## HCHO* → HCO* + H* on Ru(0001) with 1.3 2,3-dimethylbutadiene molecules per nm² preadsorbed, 1.59 nm² cell, dmbd: 2,3-dimethylbutadiene
RPBE//rev-vdW-DF2 results
remark: not checked against measurements; an adsorbed state may be short-lived
reaction energy with each species adsorbed separately: -0.37 eV

## reaction iPr-amd* → CH3CH(CH3)NCCH3* + CH3CH(CH3)N* on Co/Si-terminated CoSi2(110), iPr-amd: N,N'-diisopropylacetamidinate
optB88-vdW//rev-vdW-DF2 results
remark: not checked against measurements
reaction energy with each species adsorbed separately: -1.13 eV

## the reaction CCHCH2CHCCHCHC* + O* → CCHCHCHCCHCHC* + OH* on Pt(111)
rev-vdW-DF2 results
remark: not checked against measurements
reaction energy with each species adsorbed separately: 0.21 eV

## amorphous phase of Hf2Si2O5N2, reaction Si-N + H2 → Si-H + H-N of one molecule with one Si-N bond, at one 1.74 Å bond picked as typical, with the attacked Si bonded to 1 O and 3 N, and the leaving N to 2 Si and 1 Hf at angles of 91° and 138° to the bond
r2SCAN on r2SCAN+rVV10 geometries results
remark: the same calculation in r2SCAN+rVV10 missed its lab check on reaction energies; a learned potential made the glass; the search is unsure in glasses with a metal; the attacked bond doesn't fully break
reaction energy ΔE referenced to the isolated molecule and the bare glass, negative if favorable: 1.27 eV

## reaction RhCp(CO)2* → Rh(cyclo[CCHCHCHCH])(CO)2* + H* on Rh(100)
optB88-vdW//rev-vdW-DF2 results
remark: this method puts whole depositions too far uphill; an adsorbate's ring lies on the surface, and has nearly left its metal
reaction energy with each species adsorbed separately: -0.58 eV

## surface step SiH3OC(CH3)(CHC(CH3)(O))* → SiH2OC(CH3)(CHC(CH3)(O))* + H* on the Ir(100) surface
r2SCAN+rVV10//rev-vdW-DF2 results
remark: not checked against measurements; a lower, chelated state may have been missed
reaction energy with each species adsorbed separately: -2.33 eV

## loss of one Cl atom from adsorbed HfH(NH2)Cl to the Hf/N-terminated HfN(100) surface, leaving HfH(NH2)* and Cl*
rev-vdW-DF2 results
remark: this method puts whole depositions too far uphill
reaction energy with each species adsorbed separately: 0.41 eV

## the reaction TaCl* → Ta* + Cl* on Si-terminated TaSi2(10-12) precovered with 5.2 Cl per nm², 1.53 nm² cell
rev-vdW-DF2 results
remark: this method puts whole depositions too far uphill; the layer rearranges into a higher form than its reference, and a lower one may exist; the surface itself rearranges
reaction energy with each species adsorbed separately: 1.55 eV

## clean CoO(100), ligand transfer O* + SO2Cl2 → O-SO2Cl* + Cl*, which hands Cl to a top Co atom (originally bonded to 5 O), 1.42 nm² cell
r2SCAN+rVV10 results
remark: not checked against measurements; includes a rearrangement of the surface
ΔE_rxn (separated reactants → product): -2.20 eV

## reaction SiN(CH3)2* + H* → HN(CH3)2* + Si* on Si-terminated ZrSi2(021) (axes c < a < b)
RPBE//rev-vdW-DF2 results
remark: not checked against measurements
reaction energy with each species adsorbed separately: 0.79 eV

## densified amorphous SiO2, reaction Si-O + NH3 → Si-NH2 + H-O of one molecule with one Si-O bond, at one 1.63 Å bond picked for a low product, with the attacked Si bonded to 4 O, and the leaving O to 2 Si at an angle of 138° to the bond
r2SCAN+rVV10 results
remark: this method missed its lab check on reaction energies; the glass is a bond-switching model; other bonds change too
reaction energy ΔE referenced to the isolated molecule and the bare glass, negative if favorable: -0.32 eV

## clean MgO(100), ligand transfer O* + NbCl5 → O-NbCl4* + Cl*, which hands Cl to a top Mg atom (originally bonded to 5 O), 1.41 nm² cell
HSE06-D3(BJ)//r2SCAN+rVV10 results
remark: not checked against measurements; the ligand ends on another atom
ΔE_rxn (separated reactants → product): -1.96 eV

## CH3CCHCCH3* → CH3CCHCCH2* + H* on the Al-terminated Ni2Al3(10-11) surface
r2SCAN+rVV10//rev-vdW-DF2 results
remark: not checked against measurements
reaction energy with each species adsorbed separately: 0.09 eV

## CH3CCHCCH* → CH2CCHCCH* + H* on the Al-terminated NiAl(100) surface
r2SCAN+rVV10//rev-vdW-DF2 results
remark: not checked against measurements
reaction energy with each species adsorbed separately: -0.12 eV

## hydroxylated monoclinic-phase HfO2(-111) at 2.3 terminal plus 2.3 bridging OH per nm², reaction O-H* + ZnMe2 → O-ZnMe* + CH4 (first ligand exchange), 1.31 nm² cell
HSE06-D3(BJ)//r2SCAN+rVV10 results
remark: not checked against measurements; the reference surface relaxed to a lower form
energy of reaction ΔE_r (reactants and products both separated): -1.49 eV
reaction energy from isolated reactants to adsorbed products (before desorption): -1.69 eV
E_des of the gas-phase product: 0.20 eV

## amorphous phase of La2Hf2O7, reaction Hf-O + H2O → Hf-OH + H-O of one molecule with one Hf-O bond, lowest found in a search over such bonds
r2SCAN on r2SCAN+rVV10 geometries results
remark: the same calculation in r2SCAN+rVV10 missed its lab check on reaction energies; a learned potential made the glass; the search is unsure in glasses with a metal; may be too high, as the bonds picked for it gave no value; the attacked bond doesn't fully break; the energy may include a settling of the glass
reaction energy ΔE referenced to the isolated molecule and the bare glass, negative if favorable: -0.34 eV

## loss of one F atom from adsorbed SiHF to the Si/Ti-terminated Ti5Si3(0001) surface, leaving SiH* and F*
r2SCAN+rVV10//rev-vdW-DF2 results
remark: not checked against measurements; run without spin, with rev-vdW-DF2's change with spin added; the program warned about an electronic state
reaction energy with each species adsorbed separately: -1.00 eV

## Cl-terminated Si0.5Ge0.5(100)-(2×1) with one Cl per dimer atom, etch step (*Ge)GeCl3 + *Si-Cl → *Ge-*Si + GeCl4(g), where the two that stay were already bonded before the step (GeCl4 leaving, with a neighbour's Cl; once the site has reacted with 2 HCl), at the Ge that starts bonded to Cl at 2.15, Cl at 2.15, Cl at 2.16 and Ge at 2.49 Å, whose 2.49 Å bond breaks, 1.22 nm² cell
rev-vdW-DF2//r2SCAN+rVV10 results
remark: r2SCAN+rVV10 missed its lab check on desorption; includes the strain of a crowded layer; may include the relief of strain in an etched pit; one random arrangement of the alloy
ΔE_rxn (to separated products): 1.75 eV

## decomposition of CH2C* to CHC* and H* on the Sc/Si-terminated (010) surface of ScSi indexed with c < a < b
rev-vdW-DF2 results
remark: not checked against measurements
reaction energy with each species adsorbed separately: 0.16 eV

## reaction Al(N(CH3)2)3I* → Al(N(CH3)2)2I* + N(CH3)2* on Al/Cu-terminated θ-CuAl2(101)
optB88-vdW//rev-vdW-DF2 results
remark: this method puts whole depositions too far uphill
reaction energy with each species adsorbed separately: -0.61 eV

## clean (0001) facet of α-phase Al2O3, reaction SiCl3* → SiCl2* + Cl* (further dissociation; following Si2Cl6 → SiCl3* + SiCl3*; the grafted Si is bonded to one O of the surface; SiCl3 = trichlorosilyl), 1.37 nm² cell
ωB97M-V//r2SCAN+rVV10 results
remark: not checked against measurements; the initial surface has a lower form
reaction energy ΔE: -1.94 eV

## the reaction Mo(NH)F4* + H* → Mo(NH)F3* + HF* on Mo/N-terminated β-Mo2N(001)
r2SCAN+rVV10//rev-vdW-DF2 results
remark: this method puts whole depositions too far uphill
reaction energy with each species adsorbed separately: 1.11 eV

## elementary step SiI3N(CH3)2* → N(CH3)2* + SiI3* over Mo/Si-terminated MoSi2(110) (tetragonal phase)
optB88-vdW//rev-vdW-DF2 results
remark: not checked against measurements
reaction energy with each species adsorbed separately: -0.28 eV

## reaction AlH(CH3)2* → Al(CH3)2* + H* on Al-terminated RuAl(100) precovered with 1.9 chd per nm², 1.61 nm² cell, chd: 1,3-cyclohexadiene
r2SCAN+rVV10//rev-vdW-DF2 results
remark: this method puts whole depositions too far uphill; the program warned about an electronic state
reaction energy with each species adsorbed separately: 0.49 eV

## W(110) with 0.9 F/nm² on the terrace, etch step *WOF + *F → WOF2(g) (the W is an adatom, and takes F from the terrace), 1.13 nm² cell
rev-vdW-DF2//r2SCAN+rVV10 results
remark: not checked against measurements
reaction energy to the adsorbed products, before desorption: 0.33 eV

## Al(N(CH3)2)2(ads) + CuI(ads) → Al(N(CH3)2)2I(ads) + Cu(ads) on η2-CuAl(001) with mixed Al/Cu termination, axes b < c < a
optB88-vdW//rev-vdW-DF2 results
remark: this method puts whole depositions too far uphill
reaction energy with each species adsorbed separately: 0.21 eV

## otherwise clean GaAs(001)-c(4×4)α, reaction Cl* + H* → HCl(g) (recombinative desorption) at the two atoms of one dimer (Ga-Cl and As-H), the dimer is the middle one of its block, 1.28 nm² cell
RPBE//r2SCAN+rVV10 results
remark: not checked against measurements
ΔE_rxn (separated products): 0.62 eV
reaction energy to the adsorbed products, before desorption: 0.65 eV
desorption energy of the gas-phase product: -0.03 eV

## Ni(111) with 4.8 Cl/nm² on the terrace, etch step *NiCl + *Cl → NiCl2(g) (the Ni is an adatom, and takes Cl from the terrace), 0.83 nm² cell
r2SCAN+rVV10 results
remark: not checked against measurements; another form of the site takes a further ligand with no barrier
reaction energy to the adsorbed products, before desorption: -0.13 eV
ΔE_r to the lowest-energy adsorbed product found: -0.40 eV

## clean Si(001)-2×1, with its top layer of Sb, reaction 2 Sb (top layer) → Sb2(g) + a dimer vacancy (desorption of a group V dimer) at the two atoms of one dimer (bare Sb and bare Sb), 2.36 nm² cell
ωB97M-V//r2SCAN+rVV10 results
remark: not checked against measurements; for the first to leave a perfect terrace; its electronic state is in doubt
ΔE_rxn (separated products): 5.62 eV

## reaction Zr(N(CH3)2)3* → Zr(N(CH3)2)2* + N(CH3)2* on Al-terminated D023-ZrAl3(110)
optB88-vdW//rev-vdW-DF2 results
remark: this method puts whole depositions too far uphill
reaction energy with each species adsorbed separately: -0.48 eV

## the reaction SiH2I2* → SiH2I* + I* on Ru/Si-terminated CsCl-type RuSi(110) precovered with 2.1 tmm per nm², 0.97 nm² cell, tmm: trimethylenemethane
r2SCAN+rVV10//rev-vdW-DF2 results
remark: not checked against measurements; the surface itself rearranges; the layer rearranges into a higher form than its reference, and a lower one may exist; it may split as it lands
reaction energy with each species adsorbed separately: -1.47 eV

## amorphous ZrSiO4, reaction Si-O + H2 → Si-H + H-O of one molecule with one Si-O bond, at one 1.67 Å bond picked as typical, with the attacked Si bonded to 4 O, and the leaving O to 1 Si and 2 Zr at angles of 126° and 129° to the bond
PBE0-D3(BJ) on r2SCAN+rVV10 geometries results
remark: the same calculation in r2SCAN+rVV10 missed its lab check on reaction energies; a learned potential made the glass; the search is unsure in glasses with a metal
reaction energy ΔE referenced to the isolated molecule and the bare glass, negative if favorable: 1.89 eV